| Formula | Space group | Case | Theory | Result |
|---|---|---|---|---|
| LiNbFeSn | F-43m | - | HLE16 | electron effective mass 0.36 electron masses |
| monoclinic InAl$_{2}$NAsP | No. 7 | superlattice with 2/2 periodicity | PBEsol | volume 19 Å³ per atom |